{"formula": "5H-AlCaSi", "case": "titanium-for-calcium substitution (TiCa) (site 3 of 3), 1 out of 15", "xc": "vdW-DF2", "substitutional energy [eV]": 1.48}
{"formula": "ordered Sn₁.₅Si₀.₅S₃", "sg": "R3", "xc": "r2SCAN+rVV10", "remark": "doubtful: it relaxed to a cell whose proportions differ from the given one's by over 8%", "hole eff. mass (directional harmonic avg.) [m₀]": 0.740, "formation energy referenced to the R3̄ phases of Si₂S₃ and Sn₂S₃ [meV per atom]": -42.64}
{"formula": "TlAt", "sg": "Fm-3m", "case": "(001) surface, 14.0 Å film", "xc": "HISS", "ionization potential [eV]": 5.74}
{"formula": "Al₅Ga₂P₇", "sg": "Imm2", "case": "neutral interstitial aluminum (Alᵢ), 28-atom supercell, elemental reference states", "xc": "vdW-DF3-opt1", "remark": "doubtful: it includes the strain energy of another functional's geometry", "defect formation energy [eV]": 3.75}
{"formula": "tetragonal O₃SrTi", "case": "silver-for-titanium substitution (AgTi), 1 out of 8", "xc": "optB86b-vdW", "remark": "doubtful: it includes the strain energy of another functional's geometry", "substitutional energy [eV]": 11.03}
{"formula": "Fe6PdNi5", "sg": "Cmmm", "xc": "DFT-HSE06", "remark": "doubtful: it includes the strain energy of another functional's geometry", "formation energy per atom [eV atom⁻¹]": -0.17}
{"formula": "HMnCl3", "case": "sheet", "xc": "DFT-HSE06", "electron affinity [eV]": 2.71}
{"formula": "Zr3NiLiCuAl3", "sg": "P-62c", "xc": "DFT-PBEsol", "atomic volume [Å³/atom]": 16.2}
{"formula": "SbP5", "sg": "P21/m", "case": "(001) surface, 10.8 Å film", "xc": "DFT-PBEsol", "vacuum work function [eV]": 4.78}
{"formula": "AlCuGa₂Sr", "sg": "I4̄m2", "case": "cadmium-for-gallium substitution (CdGa), 1 out of 10", "xc": "vdW-DF3-opt2", "remark": "doubtful: it includes the strain energy of another functional's geometry", "substitutional energy [eV]": 0.62}
{"formula": "PtSe₄V", "sg": "C2/m", "case": "isolated sheet, thickness 1 layer", "xc": "r2SCAN+D3(BJ)", "net magnetic moment μ [μB/atom]": 0.17}
{"formula": "Heusler AlCu₂Ti", "case": "iron-for-titanium substitution (FeTi), 1 out of 8", "xc": "PBEsol+DMFT", "maximum dynamically screened moment of a d shell in the paramagnetic state [Bohr magnetons]": 2.533, "instantaneous d-shell moment (maximum over sites) [Bohr magnetons]": 2.705}
{"formula": "As₈Co₃FeRh₄", "sg": "Cm", "xc": "DFT-r2SCAN", "average bond length from Co to its 10 closest atoms [angstrom]": 2.632, "average bond length from Fe to its 10 closest atoms [angstrom]": 2.623}
{"formula": "O₈RuSr₄Ti", "sg": "Cmmm", "xc": "SevenNet-l3i5 (machine-learned potential)", "K0 [GPa]": 125}
{"formula": "MgZr2Al", "sg": "P4/mmm", "xc": "DFT-r2SCAN", "near-Fermi-level density of states (DOS, window half-width ≈ 0.4 eV) [states/eV per atom]": 0.728}
{"formula": "Ga₄Sr₃", "sg": "Immm", "case": "(100) surface plane, film thickness 8.6 Å", "xc": "DFT-HSE06", "near-Fermi-level density of states (DOS, window half-width ≈ 0.2 eV) [states/eV per atom]": 0.475}